DFT results

* C30H24N10O2 (space group P-1): r²SCAN+rVV10 shifted to the HSE06 gap real part of the refractive index at 589 nm with the electric field 22° off the a axis 1.61, refractive index (589 nm, 42° from c) 1.99, n(589 nm) at 51° from the b axis 2.08
* Eu6NpO12 (space group R-3): r²SCAN shifted to the HSE06 gap ordinary index n_o at 589 nm (E ⊥ c) 2.23, index of refraction for c-polarized light (589 nm) 2.14
* Rb2AcPuS4 (space group P2/m): r²SCAN+rVV10 shifted to the HSE06 gap principal refractive index at 589 nm (axis nearly normal to the ab plane) 2.02, real part of the refractive index at 589 nm with the electric field 4° off the a axis 2.17, refractive index along the b axis at 589 nm 2.20
* KCdPdCl6 (space group C2): r²SCAN+rVV10 shifted to the HSE06 gap n(589 nm) at 49° from the b axis 1.92, refractive index (589 nm, 37° from c) 1.98, real part of the refractive index at 589 nm with the electric field 31° off the a axis 2.08
* BaCo(SeO3)2 (space group Pnma): r²SCAN+U shifted to the HSE06 gap refractive index along the a axis at 589 nm 1.92, refractive index along the b axis at 589 nm 1.96, index of refraction for c-polarized light (589 nm) 1.87
* C12H17ClN4O (space group P-1): r²SCAN+rVV10 shifted to the HSE06 gap refractive index (589 nm, 11° from c) 1.59, real part of the refractive index at 589 nm with the electric field 35° off the a axis 1.81, n(589 nm) at 39° from the b axis 1.97
* Nb2Co2InBi (space group I-42d): r²SCAN shifted to the HSE06 gap ordinary index n_o at 589 nm (E ⊥ c) 7.90, index of refraction for c-polarized light (589 nm) 8.10
* Na2Pb2InBr7 (space group Imm2): r²SCAN+rVV10 shifted to the HSE06 gap refractive index along the a axis at 589 nm 2.30, refractive index along the b axis at 589 nm 2.16, index of refraction for c-polarized light (589 nm) 2.32
* Ba6Pd5O15 (space group C2): r²SCAN shifted to the HSE06 gap refractive index (589 nm, 39° from c) 2.32, refractive index along the b axis at 589 nm 2.34, real part of the refractive index at 589 nm with the electric field 32° off the a axis 2.62
* Rb2AgRhBr6 (space group P-3m1): r²SCAN+rVV10 shifted to the HSE06 gap ordinary index n_o at 589 nm (E ⊥ c) 2.16, index of refraction for c-polarized light (589 nm) 2.13
* KAgSn2Br6 (space group P1): r²SCAN+rVV10 shifted to the HSE06 gap real part of the refractive index at 589 nm with the electric field 36° off the a axis 2.19, n(589 nm) at 48° from the b axis 2.29, n(589 nm) at 42° from the b axis 2.36
* K2Tl2CdCl6 (space group C2/m): r²SCAN+rVV10 shifted to the HSE06 gap real part of the refractive index at 589 nm with the electric field 4° off the a axis 1.82, refractive index along the b axis at 589 nm 1.84, principal refractive index at 589 nm (axis nearly normal to the ab plane) 1.86